Simulation summary

TiMo2B2 [#127]
functional: r²SCAN
CIELAB lightness: 79
a* value: 0.00
colour coordinate b*: 4
CIE 1976 a,b chroma: 4